When rhombohedral ordered Mg$_{0.25}$Hg$_{0.75}$Te in R3m is calculated with HSEsol, the calculated lowest direct bandgap is 0.292 eV.

When rhombohedral MgSn$_{4}$Te$_{5}$(11$\bar{2}$0) in R$\bar{3}$m (8.8 Å slab) is calculated with HSE03, the calculated lowest direct bandgap is 1.361 eV.

When rhombohedral SrCeN$_{2}$ in R$\bar{3}$m is calculated with HSE06, the calculated lowest direct bandgap is 2.124 eV.

We ran OFR2 on tetragonal Ga$_{2}$GeSe(110) in I$\bar{4}$2d (10.1 Å slab) and found that its calculated lowest direct bandgap is 0.909 eV.

We ran vdW-DF2 on orthorhombic ordered Sc$_{0.2}$In$_{0.6}$Ga$_{0.2}$N(100) in Imm2 (6.9 Å slab) (remark: doubtful: the cells may differ in a second way, such as a distortion that only some of them made, so their differences needn't come from the stated change) and found that its calculated lowest direct bandgap is 0.684 eV.

When Na2HgF4 in C2/m is calculated with HSEsol, the calculated lowest direct bandgap is 4.436 eV.

We ran r2SCAN on tetragonal Cu$_{2}$ZnCl$_{4}$(101) in I$\bar{4}$2m (9.5 Å slab) and found that its calculated lowest direct bandgap is 2.279 eV.

We ran HSE06 on AgCuHgSiS4 in I-4 and found that its calculated lowest direct bandgap is 1.492 eV.

When monoclinic ScGaO$_{3}$ in C2/c is calculated with TM, the calculated lowest direct bandgap is 3.707 eV.

We ran r2SCAN on ullmannite-type IrSbSe in P213 and found that its calculated lowest direct bandgap is 1.672 eV.

When CdZn4S2Te3 in Cm is calculated with optPBE-vdW, the calculated lowest direct bandgap is 0.856 eV.

We ran HSEsol on Ca2B2SiO7 in P-421m and found that its calculated lowest direct bandgap is 7.715 eV.

When orthorhombic Cd$_{2}$ZnS$_{2}$Te(100) in Imm2 (8.3 Å slab) is calculated with HSE06, the calculated lowest direct bandgap is 2.311 eV.

We ran HISS on tetragonal YInV$_{2}$O$_{8}$ in I$\bar{4}$m2 and found that its calculated lowest direct bandgap is 5.049 eV and its hole effective mass (harmonic mean over directions) is 3.824 mₑ.

We ran PBEsol on NiAs-type BaO(10$\bar{1}$0) (16.2 Å slab) and found that its calculated lowest direct bandgap is 1.057 eV. Measurements on bulk BaO (NaCl type, Fm-3m) find a smallest direct gap of 3.98 eV (single crystal, 2 K, direct gap at X point).

We ran r2SCAN+rVV10 on trigonal Ca$_{2}$MgS$_{3}$ in P$\bar{3}$m1 and found that its calculated lowest direct bandgap is 3.764 eV.